Calculated properties

When thermal ALD of Ni on Ni(111) from Ni(tmeda)Cl2, then AlH3(N(CH3)3) (doses: 10 Pa for 2 s then 100 Pa for 10 s, with 5 s purges, tmeda: tetramethylethylenediamine) is calculated with a mean-field microkinetic model on optB88-vdW//rev-vdW-DF2 (worse than guessing on published processes) (remark: this model missed its lab check; the model has no sink for the precursor's carbon, so any that stays limits growth; the cycles deposit an excess of the co-reactant's metal, off the film's composition, with solid AlN favoured; the co-reactant alone keeps depositing its own metal), the net growth per cycle (GPC) of Ni at 300 °C is 8.3 atoms/nm². When thermal ALD of NiSi on Ni/Si-terminated NiSi(010) (axes b < a < c) from Ni(CH2CHCH2)Cp, then SiH<sub>3</sub>CH<sub>3</sub> (doses: 10 Pa for 2 s then 100 Pa for 10 s, with 5 s purges) is calculated with a mean-field microkinetic model on optB88-vdW//rev-vdW-DF2 (worse than guessing on published processes) (remark: this model missed its lab check; growth from the precursor alone may be false; the precursor already loosens a ligand as it lands; the model has no sink for the precursor's carbon, so any that stays limits growth; saturation is unsure, as dense layers rebuild the surface; no growth of NiSi, with solid C favoured; that may be false, as this functional puts deposition too far uphill), the net growth per cycle (GPC) of Ni at 100 °C is 0.017 atoms/nm², the net growth per cycle (GPC) of Si at 100 °C is 0.017 atoms/nm², the net growth per cycle (GPC) of Ni at 200 °C is 0.069 atoms/nm² and the net growth per cycle (GPC) of Si at 200 °C is 0.14 atoms/nm².